DFT results

Calculations on PtIrBaAs2 (I-4m2) with r2SCAN yield a net magnetization of 0.00 μB/atom.
With r2SCAN, we obtain for Cd3Cs2As3 (P4/nmm) a net magnetization of 0.00 μB/atom.
Calculations on Al2GaAg2 (I4/mmm) with r2SCAN+rVV10 yield a net magnetization of 0.00 μB/atom.
With r2SCAN+rVV10, we obtain for SbCl3 (P6_3/mmc) a net magnetization of 0.00 μB/atom.
Calculations on SrCaAg2I6 (R-3) with r2SCAN yield a net magnetization of 0.00 μB/atom.
Calculations on ScPrCl6 (P-6) with r2SCAN+rVV10 (remark: 4f moments left out) yield a net magnetization of 0.00 μB/atom.
Calculations on Na3KS4 (Pmm2) with r2SCAN yield a net magnetization of 0.00 μB/atom.
With r2SCAN+D4, we obtain for ScSbO3 (R-3) a net magnetization of 0.00 μB/atom.